First-principles data

[DFT-HSE06] KLiZnSe2 (I-4m2): calculated band gap = 2.87 eV